Calculated properties

[PBEsol] rhombohedral RuLaBa2O6 in R-3, Ti_{La}, 1 out of 4 (remark: not the ground state): net spin moment of the cell = 11 μB, largest spin moment on one atom = 1.653 μB
[HSE06] triclinic BiScO3 in P-1, Sc_{Bi}⁰, 30-site supercell (remark: doubtful: the cells may differ in a second way, such as a distortion that only some of them made, so their differences needn't come from the stated change): theoretical widest gap near the Fermi level = 3.556 eV, theoretical gap between filled and empty levels = 3.556 eV
[PBEsol+DMFT] cubic ZnCoSb in F-43m, Sn_{Sb}, 1 out of 8: largest lasting moment of a d shell in the paramagnet = 0.202 μB, largest instantaneous moment of a d shell = 1.332 μB
[r2SCAN] MgHgBeS3 in P3m1, (11-20) surface, 7.7 Å film: ionization energy = 6.04 eV
[r2SCAN+rVV10] La3Rh2AgIn3 in P-62m, (10-10) surface, 6.5 Å film (remark: doubtful): density of states within about 0.2 eV of the Fermi level = 0.654 states/eV per atom
[HSEsol] BiInSb2Se6 in Cm, sheet, 2 layers (remark: doubtful): ionization energy = 5.61 eV
[vdW-DF2] orthorhombic PtKRbTe2(1 0 0) slab in Imm2, d_slab = 8.0 Å: work function = 3.23 eV
[r2SCAN] hexagonal Al2AgPtTi2(11-20) slab in P-6m2, d_slab = 4.4 Å: mean distance to the nearest neighbour = 2.685 Å, distance between the film's outermost nuclei = 2.856 Å, shortest distance between two atoms = 2.629 Å
[PBEsol] tetragonal CZTSe (Cu2ZnSnSe4) in I-42m, Pt_{Sn}, 1 out of 4: substitution energy = 1.49 eV
[MACE-MPA-0 (machine-learned potential)] Ti4Ta4W3 in C2/m: formation energy = -0.02 eV per atom
[r2SCAN] Hf2N in P-3m1: formation energy = -1.36 eV per atom
[r2SCAN+D3(BJ)-ATM+SOC] tetragonal Ga2AgRhLa(1 0 0) slab in P4/nmm, d_slab = 6.5 Å: density of states within about 0.2 eV of the Fermi level = 0.537 states/eV per atom
[r2SCAN] RuPtNi2Al4 in P4/mmm, Cu substituting for Ni (site 1 of 2), 1 in 8: lattice constant a = 4.172 Å, lattice constant c = 5.869 Å, mean distance from the doped site to its 8 nearest neighbours = 2.530 Å, change in volume per atom = 0.519 %
[HSE06] Cs2NaCrF6 in Fm-3m, (110) surface, 12.2 Å film: mean distance to the nearest neighbour = 2.164 Å, distance between the film's outermost nuclei = 11.71 Å, shortest distance between two atoms = 1.864 Å
[HISS] triclinic Bi2BaF12 in P-1, 2D form, 1 monolayer: electron affinity = 7.07 eV
[HSE06+D3(BJ)] trigonal TaHf2S4Te2 in P3m1: density of states within about 0.4 eV of the Fermi level = 0.303 states/eV per atom
[PBEsol] monoclinic InHgPd2Sc4 in C2/m: volume = 19.4 Å³ per atom
[mBEEF] orthorhombic AgNaN2O4 in Fdd2, v_{O}⁰ (3-fold site), 32-site supercell: net spin moment of the cell = 2 μB, largest spin moment on one atom = 0.788 μB
[PBEsol] zircon-type ScVO4 in I41/amd, La substituting for V, 12.5% La (remark: doubtful: the cell isn't fully relaxed): net spin moment of the cell = 0.000 μB, largest spin moment on one atom = 0.000 μB
[PET-MAD-S 1.6+D3(BJ) (machine-learned potential)] tetragonal ThNAt in P4/nmm: elastic constant C44 = 12.65 GPa, Poisson's ratio (Hill average) = 0.202
[r2SCAN] cubic Cr2WV in Fm-3m, Va_{V}⁰, 32-site supercell: density of states within about 0.4 eV of the Fermi level = 0.795 states/eV per atom
[PBEsol] tetragonal Al5NiRu4 in P4/mmm (remark: without LO-TO splitting): highest zone-center phonon = 363 cm⁻¹
[PBEsol] tetragonal GaAu2Sb(1 1 0) slab in I-42d, d_slab = 11.2 Å: density of states within about 0.2 eV of the Fermi level = 0.401 states/eV per atom
[r2SCAN] rhombohedral Au3Ba4(0001) slab in R-3m, d_slab = 9.1 Å: surface energy = 0.34 J/m²